Computed values

Formula  Space group  Functional  Result
Ir2FeGa  P4_2/mmc, #131  r²SCAN  density 15.53 g/cm³; energy above competing phases 13 meV/atom; cohesive energy 5.77 eV/atom; states at Fermi level 0.28 per eV per atom
SmPtGeBr7  Ibam, #72  r2SCAN+rVV10  density 4.55 g/cm³; energy above competing phases 90 meV/atom
MgPdCu  P3m1, #156  r²SCAN  density 7.48 g/cm³; energy above competing phases 108 meV/atom; cohesive energy 3.61 eV/atom; states at Fermi level 0.31 per eV per atom
KSnSb  P6_3mc, #186  r²SCAN  density 4.20 g/cm³; cohesive energy 2.64 eV/atom